Computed values

Q: What does MACE-MPA-0 (machine-learned potential) give for TiNbAl2 (Fm-3m)?
A: The volume is 16.9 Å³/atom.

Q: What does DFT (PBE) give for ordered Hf₀.₇₅Zr₀.₂₅O₂ (No. 38) ([001] axis strained uniaxially by -0.5%)?
A: The lattice constant a is 3.600 Å, the lattice constant b is 7.196 Å, the lattice constant c is 10.43 Å, the density is 9.276 g/cm³, the mean distance to the nearest neighbour is 2.068 Å and the shortest distance from O to its first shell of neighbours is 2.064 Å.

Q: What does DFT (PBEsol) give for Cr₃Fe₃Ni₂C₂ (No. 115) (+1.6% strain along the [110] axis, no transverse cell relaxation) (remark: doubtful)?
A: The density of states within about 0.2 eV of the Fermi level is 1.074 states/eV per atom, the spin polarisation near the Fermi level is -21.66 %, the largest spin moment on one atom is 1.722 μB, the energy relative to the unstrained cell is 2.625 meV/atom and the uniaxial stress, positive in tension is 5.470 GPa.

Q: What does DFT (PBE) give for Nb3N2 (R-3m) (on the lattice of Hf3N2)?
A: The mean distance to the nearest neighbour is 2.235 Å and the mean distance from the Nb site to its first shell of neighbours is 2.254 Å.